Calculated properties

At the r2SCAN level, a Si dangling bond (backed by two Si and one Ge, a model of the Pb1 centre) with added SH near the interface of SiO2 on biaxially strained Si0.75Ge0.25(001) (in-plane lattice constant of Si) (1.0 Å into the Si0.75Ge0.25 from interface 1) (remark: one site in one model; the site was built around H, so may be tight; a lower structure may be missing; the passivant also bonds to other atoms; its depth differs with its charge; not checked against measurements) shows a binding energy (positive if bound) relative to a free SH radical (charge 0 before and after) of 2.32 eV, a binding energy (positive if bound) relative to a free SH radical (Fermi level at the VBM of Si0.75Ge0.25) of 2.32 eV, a binding energy (positive if bound) relative to a free SH radical (Fermi level at mid-gap of Si0.75Ge0.25) of 2.32 eV and a binding energy (positive if bound) relative to a free SH radical (Fermi level at the CBM of Si0.75Ge0.25) of 2.31 eV.
At the HISS level, a C dangling bond (backed by three Si, a C adatom over a second-layer C) with added SH near the interface of SiO2 on the polar faces of 4H-SiC (0.4 Å into the amorphous SiO2 from interface 1, the Si face, (0001), of 4H-SiC against SiO2) (remark: one site in one model; the site was built around H, so may be tight; a lower structure may be missing; the passivant also bonds to other atoms; the defect moves or rebonds away from this site; not checked against measurements) shows a binding energy (positive if bound) relative to a free SH radical (charge +1 before and after) of 1.93 eV, a binding energy (positive if bound) relative to a free SH radical (Fermi level at the VBM of 4H-SiC) of 2.99 eV and a binding energy (positive if bound) relative to a free SH radical (Fermi level at mid-gap of 4H-SiC) of 1.93 eV.